CaNiPd3Ga6 in P-6m2 by HSE06 → calculated band gap Eg 0.00 eV